Formula  Space group  Case  Functional  Remark  Result
FePtPdNi  Pmm2  -3.6% biaxial strain in the (100) plane, other dimensions held  DFT-PBEsol  -  net moment 1.13 μB/atom
C2H6Br5SeTa  Cmc21, no. 36  +1.6% biaxial strain in the (100) plane  rVV10  -  hole mass (harmonic mean over directions) 2.613 m_e; energy relative to the unstrained cell 0.748 meV/atom; mean in-plane stress, positive in tension 0.381 GPa
CoNi4Al5  P3m1, no. 156  at 4 GPa  DFT (LDA)  -  computed band gap 0.00 eV
CsIrS2  P63/mmc  -  WC  doubtful: it includes the strain energy of another functional's geometry  energy of formation -0.74 eV/atom